First-principles data

Ba-doped orthorhombic Pbcn HfO2 with 6.25% of cation sites doped and charge-compensating O vacancies on 3.12% of O sites, epitaxially strained to the (111) plane of the polar phase at +2% biaxial strain, in its own lowest-energy orientation, single Hf30Ba2O62 SQS | r2SCAN+rVV10 (remark: not checked against measurements) | energy relative to the polar Pca21 film: 52.6 meV per formula unit